Computed values

AuIn3As2Te2 (P-4m2); LDA; cell volume per atom: 30.1 Å^3/atom
monoclinic Ba3SrGe2Se8 (#6); r2SCAN; cell volume per atom: 31.0 Å^3/atom
trigonal CrTaAs2 (#164); PBEsol; cell volume per atom: 16.5 Å^3/atom
ZnPdNiIn (F-43m); LAK; cell volume per atom: 15.7 Å^3/atom
tetragonal NbCu (#123); HISS; cell volume per atom: 14.9 Å^3/atom
rhombohedral SrAu2Al (#166); r2SCAN+SOC; cell volume per atom: 23.6 Å^3/atom
cubic W7Ge (#200); rVV10; cell volume per atom: 16.4 Å^3/atom
orthorhombic Ge2Sn3Si2C (#38); SCAN+rVV10; cell volume per atom: 22.9 Å^3/atom
tetragonal BaLi2AgZn (#107); LDA; cell volume per atom: 22.4 Å^3/atom
Mg2HgZn2Te5 (R3m); r2SCAN+D3(BJ)+SOC; cell volume per atom: 31.3 Å^3/atom
tetragonal Ca2ScTaO6 (#123); r2SCAN+D3(BJ)-ATM; cell volume per atom: 12.8 Å^3/atom
tetragonal LaYIn2Sc4Te4 (#107); HSE06; cell volume per atom: 27.2 Å^3/atom
trigonal SrCoO6I (#149); LDA+U; cell volume per atom: 12.7 Å^3/atom
tetragonal GaAl2As2Sb (#119), under 1.5 GPa pressure; r2SCAN; cell volume per atom: 24.4 Å^3/atom
tetragonal CaLa2Zn (#123), +1.6% (100) biaxial strain; r2SCAN+SOC; cell volume per atom: 34.7 Å^3/atom
rhombohedral GeSi3 (#166); PBEsol; cell volume per atom: 20.6 Å^3/atom
monoclinic Hf2SnPtSe8 (#10), under uniaxial strain of -2.4% in the [100] direction; rVV10; cell volume per atom: 25.2 Å^3/atom
triclinic CuAgSe4O10 (#2); r2SCAN+D3(BJ); cell volume per atom: 14.5 Å^3/atom
monoclinic Al6C3TeS2 (#5); PBE0; cell volume per atom: 16.2 Å^3/atom
tetragonal Be2Mg2OTe3 (#115); PBEsol; cell volume per atom: 21.7 Å^3/atom
tetragonal CoPt4Ni (#123); PBEsol; cell volume per atom: 13.6 Å^3/atom
Cu2InBS4 (I-4); PET-OMat-S (machine-learned potential); cell volume per atom: 17.8 Å^3/atom
monoclinic MgCd2STe2 (#5); PBEsol; cell volume per atom: 27.0 Å^3/atom
Cu3TaSSe3 (R3m); PET-MAD-S 1.6+D3(BJ) (machine-learned potential); cell volume per atom: 21.5 Å^3/atom